Calculated properties

amorphous Ga<sub>2</sub>O<sub>3</sub>, O atom (neighbours Ga at 1.77 Å (which has 4 O), Ga at 1.78 Å (3 O); 3.28 Å from the defect) at an O vacancy (charge +1; the missing O was bonded to 4 Ga; nearest metals Ga at 1.7 Å, Ga at 2.1 Å, Ga at 2.2 Å, Ga at 2.3 Å and Ga at 3.3 Å) by r²SCAN (remark: a learned potential made the glass; this form is never the stable one in HSE06) => local s spin magnetization inside the PAW sphere 0.003 electrons, p contribution to the atom's net spin in its projector augmented-wave (PAW) sphere 0.048 electrons
amorphous In-Ga-Zn-O (In:Ga:Zn = 1:3:6), O atom (neighbours Zn at 1.90 Å (which has 3 O), Zn at 1.93 Å (3 O), Zn at 1.99 Å (4 O), Zn at 2.08 Å (4 O); H at 2.29 Å; 1.85 Å from the defect) at an O vacancy holding one H (charge 0; as H on metal; the missing O was bonded to 1 Ga and 3 Zn; nearest metals Zn at 1.6 Å, Zn at 1.7 Å, Zn at 1.8 Å, Zn at 3.5 Å and Zn at 3.5 Å) by HSE06 on r2SCAN geometries (remark: a learned potential made the glass; this form is never the stable one in HSE06) => local s spin magnetization inside the PAW sphere 0.006 electrons, p contribution to the atom's net spin in its projector augmented-wave (PAW) sphere 0.101 electrons
amorphous In-Ga-Zn oxide (In:Ga:Zn = 1:1:2), Zn atom (neighbours O at 1.86, 1.87 and 1.99 Å; nearest metal In at 2.70 Å; 2.47 Å from the defect) at an O vacancy holding one H (charge 0; as H on metal; the missing O was bonded to 1 In, 1 Ga and 2 Zn; nearest metals Ga at 1.8 Å, Zn at 2.3 Å, In at 2.5 Å, Zn at 2.5 Å and Ga at 3.4 Å) by LAK on r2SCAN geometries (remark: a learned potential made the glass; this form is never the stable one in HSE06) => local s spin magnetization inside the PAW sphere 0.001 electrons, p contribution to the atom's net spin in its projector augmented-wave (PAW) sphere 0.023 electrons, net spin of d character in the atom's projector augmented-wave sphere 0.032 electrons
amorphous InGaZnO4 (cooled at 3 K/ps), Zn atom (neighbours O at 1.97, 2.01, 2.05 and 2.06 Å; nearest metal Zn at 2.79 Å; 4.61 Å from the defect) at an O vacancy (charge +1; the missing O was bonded to 1 Ga and 3 Zn; nearest metals Ga at 1.9 Å, Zn at 2.1 Å, Zn at 2.8 Å, Zn at 3.1 Å and Ga at 3.3 Å) by HSE06 on r2SCAN geometries (remark: a learned potential made the glass; it may ionize in a larger cell; this form is never the stable one in HSE06) => local s spin magnetization inside the PAW sphere 0.003 electrons, p contribution to the atom's net spin in its projector augmented-wave (PAW) sphere 0.002 electrons, net spin of d character in the atom's projector augmented-wave sphere 0.001 electrons
a-In-Ga-O (cation ratio In:Ga = 1:1), O atom (neighbours Ga at 1.95 Å (which has 5 O), Ga at 1.96 Å (5 O), In at 2.11 Å (5 O); H at 2.26 Å; 2.26 Å from the defect) at interstitial H (charge 0; as H on metal; nearest metals In at 1.9 Å, Ga at 2.3 Å, In at 2.5 Å, Ga at 2.9 Å and In at 3.1 Å) by LAK on r2SCAN geometries (remark: a learned potential made the glass; the structure isn't a minimum in HSE06; this form is never the stable one in HSE06) => local s spin magnetization inside the PAW sphere 0.007 electrons, p contribution to the atom's net spin in its projector augmented-wave (PAW) sphere 0.188 electrons
amorphous Ga-Zn oxide (Ga:Zn = 5:1), H atom (no metal; nearest O at 2.75 and 2.83 Å; H at 0.746 Å) at an O vacancy holding two H (charge +1; as H2; the missing O was bonded to 3 Ga; nearest metals Ga at 1.7 Å, Ga at 2.6 Å, Ga at 2.8 Å, Ga at 2.9 Å and Ga at 3.4 Å) by LAK on r2SCAN geometries (remark: a learned potential made the glass; this form is never the stable one in HSE06) => local s spin magnetization inside the PAW sphere 0.001 electrons
a-In-Zn-O (cation ratio In:Zn = 1:2), In atom (neighbours O at 2.09, 2.14, 2.21, 2.22, 2.23 and 2.33 Å; nearest metal Zn at 3.05 Å; 3.71 Å from the defect) at interstitial H (charge 0; as H on metal; nearest metals Zn at 1.7 Å, In at 2.2 Å, Zn at 2.3 Å, Zn at 2.7 Å and In at 3.2 Å) by LAK on r2SCAN geometries (remark: a learned potential made the glass; the structure isn't a minimum in HSE06; this form is never the stable one in HSE06) => local s spin magnetization inside the PAW sphere -0.002 electrons, p contribution to the atom's net spin in its projector augmented-wave (PAW) sphere -0.002 electrons, net spin of d character in the atom's projector augmented-wave sphere 0.000 electrons
amorphous In-Ga-Zn-O (In:Ga:Zn = 4:1:1), H atom (neighbours In at 1.80 Å (which has 4 O), In at 2.35 Å (4 O); nearest O at 2.66 and 2.70 Å) at an O vacancy holding one H (charge 0; as H on metal; the missing O was bonded to 3 In and 1 Ga; nearest metals In at 2.1 Å, In at 2.4 Å, Ga at 2.6 Å, In at 3.0 Å and In at 3.0 Å) by LAK on r2SCAN geometries (remark: a learned potential made the glass; this form is never the stable one in HSE06) => local s spin magnetization inside the PAW sphere 0.013 electrons